Calculated properties

At the revPBE level, Al3PAs2 (P3m1) shows a hole mass (harmonic mean over directions) of 0.268 m_e, a shear modulus (Hill average) of 42.74 GPa, a Young's modulus (Hill average) of 106.5 GPa, an elastic constant C11 of 134.5 GPa and an elastic constant C12 of 41.92 GPa. At the HSE06@PBE level, a two-dimensional (2D) nanosheet of W3MoS8 (-2% uniaxial strain in its plane, at right angles to a shortest lattice vector) shows a computed smallest direct gap of 2.399 eV. According to vdW-DF, WHfV2O8 (Cmmm) (spins ferromagnetic) (remark: doubtful: it includes the strain energy of another functional's geometry) has a formation energy of -2.69 eV/atom. At the DFT-PBE level, FeCoMnNi (Pmmm) (-2% uniaxial strain along [100]) shows a density of states within about 0.2 eV of the Fermi level of 1.341 states/eV per atom, a mean Fermi velocity of 2.609 10⁵ m/s, a spin polarisation near the Fermi level of 35.91 % and a largest spin moment on one atom of 1.636 μB. At the CHGNet 0.3.0 (machine-learned potential) level, Mn6O (P-31m) (remark: doubtful: it relaxed to a cell whose proportions differ from the given one's by over 8%) shows a volume of 10.3 Å³/atom. According to DFT-r2SCAN, Sn5S2Se3 (C2/m) has a volume of 26.1 Å³/atom. According to DFT-PBE, Nb2Co3Ag (R-3m) (remark: doubtful) has a net magnetic moment of 0.79 μB/atom. At the r2SCAN+rVV10 level, Rh2CdSn (Fm-3m) (at 7.5 GPa) shows a density of states within about 0.2 eV of the Fermi level of 0.547 states/eV per atom and a mean Fermi velocity of 4.114 10⁵ m/s. According to PET-OMAD-S+D3(BJ) (machine-learned potential), Mo2SSe2Te (P3m1) (at 4 GPa) (remark: without LO-TO splitting) has a highest zone-center phonon frequency of 434 cm-1. In experiments on NaCl (rocksalt, Fm-3m), the density is 2.163 g/cm³ (single crystal). At the DFT-PBE level, zinc blende common salt shows a density of 1.595 g/cm³, a mean distance to the nearest neighbour of 2.703 Å, a lattice constant a of 6.243 Å and a shortest distance from Na to another atom of 2.703 Å. According to DFT-PBE, Ag5CuSn2 (Immm) (+2.4% biaxial strain in the (010) plane, other dimensions held) has a mean distance to the nearest neighbour of 2.861 Å, a shortest distance from Sn to its first shell of neighbours of 3.066 Å and a longest distance from Sn to its first shell of neighbours of 3.699 Å. According to DFT-PBE, HfSi2O6 (C222) has a lattice constant a of 5.239 Å, a lattice constant b of 9.943 Å, a lattice constant c of 6.047 Å, a density of 3.486 g/cm³, a mean distance to the nearest neighbour of 1.673 Å and a shortest distance from Hf to its first shell of neighbours of 1.954 Å.